Computed values

Ta3W2Mo (0 1 0) surface (Cmmm), 6.8 Å thick
functional: PBEsol+DMFT
largest paramagnetic-state d-shell local moment at long times: 0.156 Bohr magnetons
largest instantaneous d-shell moment m_inst: 1.797 Bohr magnetons
m*/m_band: 1.033

CuRu2PtZn (C2/c)
functional: DFT-PBEsol
compression modulus: 235 GPa

Zr3PtPd2Zn3 (P31m), In dopant on a Pd site (In_Pd), sublattice concentration 1/6
functional: DFT (r2SCAN)
ΔE_sub: 1.1 eV

Y2LuScO6 (0 1 0) surface (P2_1/c), 8.2 Å thick
functional: DFT-PBEsol
valence band maximum below the vacuum level: 5.6 eV

Co6BGe2 (P-62m), neutral B-on-Ge antisite, 27-atom cell, from the pure elements
functional: DFT (r2SCAN)
defect formation energy: 0.1 eV

MoCrPt14 (P4/mmm), neutral B interstitial, 32-atom cell
functional: PBEsol+DMFT
largest paramagnetic-state d-shell local moment at long times: 3.416 Bohr magnetons
largest instantaneous d-shell moment m_inst: 3.672 Bohr magnetons

PH4I (P4/nmm), Si dopant on a P site (Si_P), sublattice concentration 1/8
functional: v2-sregTM
total magnetic moment per cell: 0.974 Bohr magnetons
largest single-site spin moment (m_max): 0.074 Bohr magnetons

Ta3Sn (P4/mmm)
functional: DFT (r2SCAN)
lattice parameter a: 4.443 Å
unit-cell edge length c: 3.756 Å

Sr2HgGe (1 1 0) surface (Fm-3m), 5.5 Å thick
functional: PET-OMAD-S (machine-learned potential)
specific surface energy: 0.5 J m-2

Ba2YbReO6 (Fm-3m), As substituting for O, 1 in 24
functional: DFT-PBEsol
remark: doubtful: the run may have ended in a false, metastable or unconverged electronic or spin state
near-Fermi-level density of states (DOS, window half-width ≈ 0.4 eV): 0.976 states/eV per atom

ordered Hf2Sn0.5Ge0.5 (P4/mcc)
functional: hybrid DFT (HSE06)
computed E_gap: 0.0 eV

MgRuGa (I4mm), (110) surface, 11.2 Å film
functional: DFT (r2SCAN)
E_vac − E_F: 4.2 eV

Sr4PbSe5 (I4/m)
functional: r2SCAN+rVV10
directional harmonic mean hole mass ⟨1/m_h*⟩⁻¹: 0.396 m_0

Sc2BiO2 (1 0 1) surface (I4/mmm), 10.5 Å thick
functional: DFT-PBEsol
remark: doubtful
near-Fermi-level density of states (DOS, window half-width ≈ 0.2 eV): 0.087 states/eV per atom

fluorite-type PtSn2 (Fm-3m), (311) surface, 3.9 Å film
functional: DFT-PBEsol
specific surface energy: 1.0 J m-2

Ba3CrN3 (0001) surface (P6_3/m), 5.4 Å thick
functional: DFT (r2SCAN)
average nearest-neighbor distance: 2.104 Å
slab thickness between the outermost nuclei: 2.815 Å
shortest interatomic distance: 1.711 Å

RuPtZnAl (F-43m)
functional: DFT (r2SCAN)
V/N: 14 Å^3/atom

Mg3Ge2 (P43212), Si substituting for Ge, 1 in 16
functional: DFT (r2SCAN)
near-Fermi-level density of states (DOS, window half-width ≈ 0.4 eV): 0.263 states/eV per atom

Nb4W2RuCu (R-3m), Mo dopant on a W site (Mo_W), sublattice concentration 1/8
functional: DFT-PBEsol
near-Fermi-level density of states (DOS, window half-width ≈ 0.4 eV): 0.604 states/eV per atom

V2WSi6 (C222), neutral vanadium-on-Si antisite defect (10-fold site), 36-atom cell, chemical potentials of the pure elements
functional: vdW-DF2
remark: doubtful: it includes the strain energy of another functional's geometry
defect formation energy: 0.7 eV

Ca2PdCuAl4 (Amm2)
functional: MACE-MPA-0 (machine-learned potential)
G_Hill: 38.53 GPa
Hill-averaged Young's modulus: 94.47 GPa
VRH Poisson's ratio: 0.226
longitudinal sound speed in the polycrystalline material: 5.334 km s⁻¹
polycrystalline transverse sound velocity: 3.173 km s⁻¹
Debye temperature from elastic constants: 389.1 K

Bi5SbTe4S5 (Cm)
functional: MACE-MPA-0+D3(BJ) (machine-learned potential)
polycrystalline transverse sound velocity: 1.478 km s⁻¹
Debye temperature from elastic constants: 159.5 K

LaPt6Ge3Si (P-6m2), neutral missing Ge atom (v_Ge), 33-atom cell, chemical potentials of the pure elements
functional: hybrid DFT (HSE06)
remark: doubtful: it includes the strain energy of another functional's geometry
defect formation energy: 1.6 eV

Ba6Ni5O15 (R32), Al dopant on a Ni site (Al_Ni) (site 3 of 3), sublattice concentration 1/5
functional: DFT (r2SCAN)
total magnetic moment per cell: 3.001 Bohr magnetons
largest single-site spin moment (m_max): 1.795 Bohr magnetons